DFT results

Compound  System  Functional  Remark  Reaction threshold energy from thermochemistry at 0 K [eV]
the gas-phase dissociative ionization e⁻ + ScH2 → ScH⁺ + H + 2 e⁻  -  PBE0-D3(BJ)//ωB97X-D3(BJ)  not checked against measurements  8.95
the gas-phase ion-pair formation e⁻ + SiMe2(OMe) → SiMe2⁺ + OCH3⁻ + e⁻  -  PBE0-D3(BJ)//ωB97X-D3(BJ)  not checked against measurements  9.93
gas-phase dissociative electron attachment e⁻ + Mo(EtCp)2H → Mo(EtCp)2 + H⁻  -  PBE0-D3(BJ)//ωB97X-D3(BJ)  not checked against measurements  1.99
the gas-phase ion-pair formation e⁻ + Mo(EtCp)(CO)(NO) → Mo(CO)(NO)⁺ + EtCp⁻ + e⁻  -  B2GP-PLYP-D3(BJ)//ωB97X-D3(BJ)  not checked against measurements; the double hybrid and the other functionals disagree  11.15
gas-phase dissociative ionization e⁻ + Si(NMe2)3(OiPr) → Si(NMe2)2(OiPr)⁺ + NMe2 + 2 e⁻  -  PBE0-D3(BJ)//ωB97X-D3(BJ)  not checked against measurements  9.31
gas-phase dissociative ionization e⁻ + LaCl2(SMe) → LaCl(SMe) + Cl⁺ + 2 e⁻  -  ωB97M-V//ωB97X-D3(BJ)  not checked against measurements  18.45
loss of Br⁻ from MoClBr3 on gas-phase electron attachment to leave neutral MoClBr2  -  PBE0-D3(BJ)//ωB97X-D3(BJ)  not checked against measurements  -0.38
gas-phase dissociative ionization e⁻ + GeCl2(NCMe) → GeCl2⁺ + MeCN + 2 e⁻  NCMe: acetonitrile  r2SCAN-D4//ωB97X-D3(BJ)  not checked against measurements  10.48
the gas-phase dissociative electron attachment e⁻ + SiOCl(OH) → SiO(OH)⁻ + Cl  -  r2SCAN-D4//ωB97X-D3(BJ)  not checked against measurements  2.09
gas-phase dissociative ionization e⁻ + Nb(NtBu) → Nb⁺ + NtBu + 2 e⁻  -  ωB97M-V//ωB97X-D3(BJ)  not checked against measurements; unsure, as CCSD(T) disagrees; an atom's spin-orbit lowering may be too small  11.63
the gas-phase dissociative ionization e⁻ + GaOCl → GaO⁺ + Cl + 2 e⁻  -  CCSD(T)//ωB97X-D3(BJ)  not checked against measurements  13.77
gas-phase dissociative ionization e⁻ + SiMe2(OEt) → SiMe(OEt) + CH3⁺ + 2 e⁻  -  r2SCAN-D4//ωB97X-D3(BJ)  not checked against measurements  12.45